DFT results

bare, unpassivated (-111) surface of the monoclinic polymorph of HfO2, surface Hf atom (bonded to H and 6 O; 0.9 Å below the adsorbate-free surface's top heavy atom) beside intact adsorbed SiH(NMe2)3, adsorbate coverage of 0.76 per nm²
functional: r²SCAN on r²SCAN+rVV10 geometries
ground-state Bader charge of Hf: 2.58 e
QTAIM charge of Hf in the presence of the core hole, including the hole's charge: 2.71 e

alpha-Al2O3 [R-3c], C on Al's site next to Hf on Al's site, charge +2, atom: Hf with 6 O at 2.02 to 2.06 Å, part of the defect
functional: r2SCAN
ground-state Bader charge of Hf: 2.62 e

OH-terminated amorphous InGaZnO4 (6.9 OH nm⁻²), Hf atom (in C4H13HfN2O; bonded to O and 2 N, and to 2 O of the surface) of the adsorbed product of the step O-Hf(NMe2)3* + H2O → O-Hf(NMe2)2(OH)* + HNMe2 (earlier: Hf(NMe2)4 binds at O-H and loses NMe2 as HNMe2), adsorbate coverage of 0.86 per nm²
functional: r²SCAN on r²SCAN+rVV10 geometries
remark: one small patch, and a learned potential made the glass; the surface is metastable, as it has a lower form; the product may have lower forms
ground-state Bader charge of Hf: 2.50 e
QTAIM charge of Hf in the presence of the core hole, including the hole's charge: 2.57 e
increase in the adsorbate's Bader electron population with the core hole (an overestimate of the charge transfer): 0.37

hydroxylated monoclinic ZrO2(001) surface (7.5 bridging OH/nm²), Hf atom (in C4H13HfN2O; bonded to 2 N and O, and to 3 O of the surface) of the adsorbed product of the step O-Hf(NMe2)3* + H2O → O-Hf(NMe2)2(OH)* + HNMe2 (earlier: Hf(NMe2)4 binds at O-H and loses NMe2 as HNMe2), adsorbate coverage of 0.93 per nm²
functional: r²SCAN on r²SCAN+rVV10 geometries
remark: the product may have lower forms
ground-state Bader charge of Hf: 2.54 e
QTAIM charge of Hf in the presence of the core hole, including the hole's charge: 2.61 e
increase in the adsorbate's Bader electron population with the core hole (an overestimate of the charge transfer): 0.31

monoclinic HfO2(001) between TaN(001) electrodes, Hf atom (bonded to 4 O at 1.97 to 2.20 Å and 1 C at 2.19 Å; bonded to the added C; 2.9 Å into the monoclinic HfO2(001) from the electrode's outer plane) at C on O's site (2.2 Å into the monoclinic HfO2(001) from the electrode's outer plane) in a stack
functional: r2SCAN
remark: one small model of the interface; the stack has a lower, rebuilt form
ground-state Bader charge of Hf: 2.38 e
electron accumulation on the atom upon its core ionization, counted over bands within approx. 1 eV of the Fermi level: 0.27

diamond (111) capped by a monolayer of H, one on each top C, Hf atom (in Cl3Hf; bonded to 3 Cl, and to C of the surface) of the adsorbed product of the step C-H* + HfCl4 → C-HfCl3* + HCl, adsorbate coverage of 1.14 per nm²
functional: r²SCAN on r²SCAN+rVV10 geometries
remark: the product may have lower forms; less sure, as electrons probably drifted into a level that the hole pulls down
QTAIM charge of Hf in the presence of the core hole, including the hole's charge: 2.14 e
increase in the adsorbate's Bader electron population with the core hole (an overestimate of the charge transfer): 0.54